{"compound": "B_Si substitutional defect at the coincidence-site interface of B20-type CoSi(001) and Ti-terminated TiN(111)", "system": "substituting at the Si site of greatest compression, areal density one solute per 1.15 nm², 6:15 cell matching, rotation angle 0°, TiN in-plane strains of 1.5% and -2.4%", "method": "r²SCAN", "remark": "not checked against measurements; an idealized interface, with no sites tried inside the TiN; the host has moments that may be an artifact; the interface was relaxed in a higher electronic state", "segregation energy from a substitutional site in bulk CoSi (negative if bound) [eV]": -0.46}